Task: estimate the optB88-vdW result for Rb<sub>2</sub>LuSbTe<sub>4</sub> (P2/m, #10).
Answer: formation energy per atom -1.04 eV atom⁻¹

Q: What does OFR2 give for Ca<sub>2</sub>CuSi (Amm2, #38)?
A: The formation energy per atom is -0.34 eV atom⁻¹.

Q: What does hybrid DFT (HSE06) give for AgAu<sub>5</sub>Cd<sub>2</sub> (I4/mmm, #139)?
A: The formation energy per atom is -0.15 eV atom⁻¹.

Q: What does DFT-PBEsol give for Mg2ZnCdTi2O8 (Imm2)?
A: The formation energy per atom is -2.50 eV atom⁻¹.

Task: estimate the SevenNet-l3i5 (machine-learned potential) result for BiScO<sub>2</sub>S (P4mm, #99).
Answer: formation energy per atom -1.98 eV atom⁻¹

Q: What does PET-OMAD-S (machine-learned potential) give for Sc2InAl2N5 (C2/m)?
A: The formation energy per atom is -1.25 eV atom⁻¹.

Task: estimate the r²SCAN+D3(BJ) result for BaCaPd<sub>2</sub>O<sub>6</sub> (Amm2, #38).
Answer: formation energy per atom -1.59 eV atom⁻¹

Q: What does AM05 give for CsRhS2 (R-3m)?
A: The formation energy per atom is -0.68 eV atom⁻¹.

Task: estimate the hybrid DFT (HSE06) result for ScAuO<sub>2</sub> (P6<sub>3</sub>/mmc, #194).
Answer: formation energy per atom -2.33 eV atom⁻¹

Q: What does hybrid DFT (HSE06) give for CuAgZnIn (F-43m, #216)?
A: The formation energy per atom is 0.01 eV atom⁻¹.

Task: estimate the DFT (LDA) result for MgInAlO4 (Imma) (remark: doubtful: it includes the strain energy of another functional's geometry).
Answer: formation energy per atom -2.61 eV atom⁻¹

Task: estimate the DFT (r2SCAN) result for CaCo<sub>2</sub>GeP (I4mm, #107).
Answer: formation energy per atom -0.64 eV atom⁻¹